DFT results

| compound | symmetry | case | theory | result | experiment |
|---|---|---|---|---|---|
| Hf2MnPt9 | P4/mmm | - | DFT (PBEsol) | bulk modulus 252 GPa | - |
| tetragonal La₂RhIn₄Ge₂ | I4/mmm, tetragonal | - | DFT (r2SCAN) | bulk modulus 74 GPa | - |
| Nb2O5 | P-1 | - | G0W0+BSE | binding energy of the lowest direct exciton 0.667 eV; energy of the lowest bright exciton 4.292 eV; refractive index at 589 nm with excitons 2.263 | Nb2O5 (B, C2/c): refractive index = 2.64 (at 632.8 nm) |
| MoAu4 | C2/m | +1% biaxial strain in the (010) plane | DFT (r2SCAN) | density of states within about 0.4 eV of the Fermi level 0.532 states/eV per atom; largest spin moment on one atom 2.200 μB | - |
| tetragonal Ta₃Cr₂ | I4/mmm, tetragonal | - | DFT (r2SCAN) | density 14.00 g/cm³; mean distance to the nearest neighbour 2.656 Å; lattice constant a 3.112 Å; lattice constant c 15.84 Å; mean distance from the Ta site to its first shell of neighbours 2.873 Å | - |
| orthorhombic Al₄ZrGeS₁₀ | Amm2, orthorhombic | (100) plane strained biaxially by +1% | DFT (PBEsol) | calculated smallest direct gap 0.732 eV | - |
| trigonal SbI₃ | P3̄1m, trigonal | - | r2SCAN+rVV10 | shear modulus (Hill average) 6.79 GPa; Young's modulus (Hill average) 17.18 GPa; elastic constant C11 29.50 GPa; elastic constant C12 8.74 GPa; elastic constant C13 4.60 GPa | - |
| hexagonal Lu₃CuSiSe₇ | P6₃, hexagonal | - | PET-MAD-S 1.6+D3(BJ) (machine-learned potential) | lowest optical phonon at the zone centre (negative if imaginary) 28.34 cm⁻¹ | - |
| orthorhombic Zr₂Al₃ | Fdd2, orthorhombic | - | DFT (PBEsol) | volume 18.3 Å³ per atom | - |
| orthorhombic CS₂ | Cmce, orthorhombic | - | HISS | calculated band gap 4.62 eV | - |
| tetragonal CdScPdNi | P4/nmm, tetragonal | - | RPA@r2SCAN | energy relative to the F-43m order -42.44 meV/atom | - |
| chalcopyrite-type ZnSiP₂ | - | (110) plane strained biaxially by -2.4% | DFT (PBEsol) | mean electron mass 0.34 electron masses | unstrained ZnSiP2 (I-42d): electron mass = 0.11 m_e |